DFT results

Mn4PAs3 in Pm, Fe substituting for Mn (site 2 of 4), 1 in 16
functional: DFT (r2SCAN)
remark: doubtful
energy of substitution: 0.93 eV

GeS2 in P42/nmc, Se-for-S substitution (SeS), substitution level 1/16
functional: r2SCAN+rVV10
energy of substitution: 0.32 eV

MgIn7 in Fm-3m, Ca-for-Mg substitution (CaMg), substitution level 1/4
functional: PET-OMAD-S (machine-learned potential)
energy of substitution: -1.11 eV

FeAl5 in I4/mcm, In-for-Al substitution (InAl) (2-fold site), substitution level 1/40
functional: vdW-DF2
remark: doubtful: it includes the strain energy of another functional's geometry
energy of substitution: 1.61 eV

AgGaTe2 in I-42d, Lu substituting for Ag, 1 in 8
functional: MACE-MPA-0 (machine-learned potential)
energy of substitution: -1.06 eV

ZnCN2 in C2, Ge-for-C substitution (GeC), substitution level 1/8
functional: mBEEF
remark: doubtful: it includes the strain energy of another functional's geometry
energy of substitution: 3.32 eV

C14 Be2W in P63/mmc, Zr substituting for W, 1 in 12
functional: DFT (r2SCAN)
energy of substitution: 1.42 eV

Rb2FeSe2O6 in R-3m, In-for-Fe substitution (InFe), substitution level 1/4
functional: DFT-PBEsol
energy of substitution: -0.20 eV